* Hf2Ge in I4/mcm, palladium on the germanium site (Pd_{Ge}), with 25% palladium: MS0 density of states within about 0.4 eV of the Fermi level 0.678 states/eV per atom
* AuInSn in F-43m, neutral indium-on-gold antisite defect (In_{Au}), 24 atoms/cell: TM (remark: doubtful) density of states within about 0.4 eV of the Fermi level 0.378 states/eV per atom
* Nb5GaSb2 in C2/c, silicon on the gallium site (Si_{Ga}), site fraction 1/4: HSE06 density of states within about 0.4 eV of the Fermi level 0.412 states/eV per atom
* Zn3GaO4 in I-42m: HISS density of states within about 0.4 eV of the Fermi level 0.088 states/eV per atom
* Ca6YSe8 in Fm-3m, neutral hydrogen interstitial (H_{i}), 30 atoms/cell: r2SCAN density of states within about 0.4 eV of the Fermi level 0.294 states/eV per atom
* Ge2Si3C3 in Pm, neutral germanium vacancy (V_{Ge}) (site 1 of 2), 32 atoms/cell: GFN1-xTB (tight binding) (remark: doubtful: it relaxed to a cell whose proportions differ from the given one's by over 8%) density of states within about 0.4 eV of the Fermi level 0.095 states/eV per atom
* Ti3AgCu4 in Pmm2: N12 density of states within about 0.4 eV of the Fermi level 0.887 states/eV per atom
* MnCo2Ga4 in P4/mmm: PBEsol density of states within about 0.4 eV of the Fermi level 0.615 states/eV per atom, largest spin moment on one atom 2.085 μB
* In2PSb in P-3m1, neutral indium-on-phosphorus antisite defect (In_{P}) (site 2 of 2), 36 atoms/cell: r²SCAN+SOC density of states within about 0.4 eV of the Fermi level 0.416 states/eV per atom
* Sr2CaPt6PdB2 in C2/m, aluminum on the platinum site (Al_{Pt}), site fraction 1/18: HSEsol density of states within about 0.4 eV of the Fermi level 0.253 states/eV per atom
* V3S2, Ti substituting for V (13-fold site) in a sheet, 16.7% Ti: MS-PBEl density of states within about 0.4 eV of the Fermi level 0.661 states/eV per atom
* Sr3Ni4Ge4 in I-43m, neutral Ge-on-Ni antisite, 33-atom cell: HSE06 density of states within about 0.4 eV of the Fermi level 0.406 states/eV per atom
* CrTi3TaC5 in R3m: r2SCAN density of states within about 0.4 eV of the Fermi level 0.287 states/eV per atom, spin polarisation near the Fermi level 39.60 %, largest spin moment on one atom 2.120 μB
* Ta5Nb2C7 in R-3m, vanadium on the tantalum site (site 2 of 3), with 20% vanadium: PBEsol density of states within about 0.4 eV of the Fermi level 0.360 states/eV per atom
* Cr3Si-type V3Pt, gallium on the platinum site (Ga_{Pt}), site fraction 1/8: HSEsol density of states within about 0.4 eV of the Fermi level 0.644 states/eV per atom
* IrSn2 in Fm-3m, manganese on the tin site (Mn_{Sn}), site fraction 1/16: PBEsol density of states within about 0.4 eV of the Fermi level 0.470 states/eV per atom, spin polarisation near the Fermi level 3.66 %, net spin moment of the cell 3.336 μB, largest spin moment on one atom 3.679 μB
* Mg2Ag5Cu in Pbam, zinc on the magnesium site (Zn_{Mg}), site fraction 1/8: r2SCAN density of states within about 0.4 eV of the Fermi level 0.273 states/eV per atom
* Ti2Nb3CN4 in P-6m2, neutral carbon self-interstitial (C_{i}), 40 atoms/cell: r²SCAN+SOC density of states within about 0.4 eV of the Fermi level 0.391 states/eV per atom
* CaCu3O4 in Pm-3n, neutral calcium vacancy (V_{Ca}), 32 atoms/cell: r2SCAN density of states within about 0.4 eV of the Fermi level 0.404 states/eV per atom
* Nb9Pd25Ge2 in Cm, short dopant–dopant distance: PBEsol density of states within about 0.4 eV of the Fermi level 0.582 states/eV per atom, interaction energy of the pair (negative for attraction) 1.028 eV
* NbMoSe4 in C2/m: rev-vdW-DF2 density of states within about 0.4 eV of the Fermi level 0.585 states/eV per atom
* Co2NiAgAl4 in Cmmm, neutral Ag-on-Al antisite, 32-atom cell: LDA density of states within about 0.4 eV of the Fermi level 0.477 states/eV per atom
* Ba3SrMg4 in P4/mmm: SCAN+rVV10 density of states within about 0.4 eV of the Fermi level 0.939 states/eV per atom
* TaMoTe4, iodine on the tellurium site (I_{Te}) (site 2 of 4) in a sheet, site fraction 1/24: LDA density of states within about 0.4 eV of the Fermi level 0.456 states/eV per atom